Within r2SCAN, Ca₄GeP₄ (No. 137) is found to have a ⟨ħω_LO⟩ of 38 meV.